monoclinic SnSc2Te4 (space group C2/m) was studied in HSE06 hybrid DFT, where its birefringence at 193 nm on HSE06's bands equals 0.328 and its refractive index at 193 nm on HSE06's bands equals 1.37. Within Meep, on r2SCAN+U with the gap of HSE06, triclinic Mg3V4P6O24 (space group P-1) is found to have a wire-grid extinction ratio at 248 nm of 2.8 dB and a wire-grid transmittance at 248 nm of 87 %. tetragonal Sn2InBr5 (space group I4/mcm) was studied in HSE06 with spin-orbit coupling where it matters, at 300 K, where its density-of-states mass of the electrons in HSE06 equals 1.12 mₑ. wurtzite AlN (space group P63mc) was studied in G₀W₀@r2SCAN, where its calculated least direct gap by G0W0 with spin-orbit coupling equals 6.40 eV and its calculated excess of the least direct gap over the band gap by G0W0 with spin-orbit coupling equals 0.00 eV.